Simulation summary

According to rev-vdW-DF2//r2SCAN+rVV10, the ligand transfer F* + BCl3 → Cl* + BFCl2, which hands Cl to the added Al atom (originally bonded to 5 F; already with 1 Cl in place of as many F) on α-AlF₃(011̄2) with an added AlF₃ monomer (cell area 1.92 nm²) (remark: not checked against measurements) has an adsorption energy of the reactant in the initial state, negative when bound of -0.84 eV, a reaction energy from the separated reactants to the separated products of -0.05 eV, a reaction energy with products still adsorbed, relative to the separated reactants of -0.54 eV and an energy of the desorbed gaseous product relative to its adsorbed state of 0.49 eV.

At the rev-vdW-DF2//r2SCAN+rVV10 level, the reaction O-SiI3* + H2O → O-SiI2(OH)* + HI (co-reactant's ligand exchange; following O-H* + SiI4 → O-SiI3* + HI; the grafted Si is bonded to one O of the surface) on SiO₂(101) (α-cristobalite, 4.9 single silanols/nm²) (simulation cell of area 1.63 nm²) (remark: not checked against measurements) shows a pre-reaction adsorption energy (negative = energetically favorable) of -0.71 eV, a reaction energy from separated reactants to separated products of -0.29 eV, an E_rxn at the preferred site among those considered (non-interacting reactants to non-interacting products) of -0.44 eV, a relative energy of the adsorbed product state before desorption (separated reactants = 0) of -0.80 eV and an energy change on desorption of the product molecule (adsorbed → gas) of 0.51 eV.

According to rev-vdW-DF2//r2SCAN+rVV10, the reaction O-Ti(OMe)3* + H2O → O-Ti(OH)(OMe)2* + MeOH (co-reactant's ligand exchange; following O-H* + Ti(OMe)4 → O-Ti(OMe)3* + MeOH; the grafted Ti is bonded to one O and one OH of the surface) on hydroxylated anatase TiO2(001), with 4.7 terminal OH per nm² (1.28 nm² cell) (remark: not checked against measurements) has a ΔE_ads before reaction (negative if bound) of -0.65 eV, a reaction energy from separated reactants to separated products of 0.50 eV, an energy change from the separated reactants to the separated products, at the energetically preferred site found of 0.18 eV, an energy change from separated reactants to products still adsorbed on the surface of 0.05 eV and an energy needed to release the adsorbed product into the gas phase of 0.45 eV.

According to r2SCAN+rVV10, the reaction GeH3SiH3(g) + H* → GeH3* + SiH4(g) (exchange with a surface group; the molecule's Ge atom gives one of its own H atoms to the leaving group, and takes the surface's) at a surface Si atom on H-passivated Si(111) (simulation cell of area 1.15 nm²) (remark: not checked against measurements) has a pre-reaction adsorption energy (negative = energetically favorable) of -0.21 eV, a reaction energy from separated reactants to separated products of -0.30 eV, a relative energy of the adsorbed product state before desorption (separated reactants = 0) of -0.46 eV and an energy change on desorption of the product molecule (adsorbed → gas) of 0.15 eV.

At the HSE06-D3(BJ)//r2SCAN+rVV10 with a ωB97M-V cluster correction level, the reaction Si-H* + SiH3(NiPr2) → Si-SiH3* + HNiPr2 (ligand exchange on a hydrogen-ended surface) on 4H-SiC(0001), with one H on each top Si atom (simulation cell of area 0.98 nm²) (remark: not checked against measurements; on the hexagonally stacked one of this polytype's two terraces) shows a pre-reaction adsorption energy (negative = energetically favorable) of -0.55 eV, a reaction energy from separated reactants to separated products of 0.30 eV, a relative energy of the adsorbed product state before desorption (separated reactants = 0) of -0.12 eV and an energy change on desorption of the product molecule (adsorbed → gas) of 0.42 eV.

At the rev-vdW-DF2//r2SCAN+rVV10 level, the ligand transfer F* + AlCl(CH3)2 → Cl* + AlF(CH3)2, which hands Cl to a top Sc atom (originally bonded to 5 F; already with 2 Cl in place of as many F) on (100) ScF₃ at the fivefold site (cell area 1.62 nm²) (remark: not checked against measurements) shows an adsorption energy of the reactant in the initial state, negative when bound of -1.97 eV.

According to ωB97M-V//r2SCAN+rVV10, the reaction Ge-H* + Ta(NMe2)5 → Ge-Ta(NMe2)4* + HNMe2 (ligand exchange on a hydrogen-ended surface) on H-passivated Ge(100)-(2×1), each dimer atom bonded to one H (surface supercell of 1.28 nm²) (remark: not checked against measurements) has a ΔE_ads before reaction (negative if bound) of -0.99 eV and a reaction energy from separated reactants to separated products of -0.73 eV.

According to HSE06-D3(BJ)//r2SCAN+rVV10, the reaction H2(g) + CH3* → H* + CH4(g) (exchange with a surface group; the molecule's H atom bonds to the surface group's C atom, and the rest of the molecule stays on the surface) at a surface Ga atom on otherwise clean GaP(110) surface (hydrogen attached to an adjacent phosphorus atom, in-plane cell area 1.25 nm²) (remark: not checked against measurements; a state may be no true minimum) has a pre-reaction adsorption energy (negative = energetically favorable) of -0.13 eV.